Calculations on MgCdZn2O4 [P3m1] (-1% biaxial strain in the (0001) plane) with PBE yield a mean atomic volume of 13 Å³ per atom.

With MACE-MPA-0 (machine-learned potential), we obtain for SnGe [R-3m] (-1.5% biaxial strain in the (0001) plane) a mean atomic volume of 28 Å³ per atom.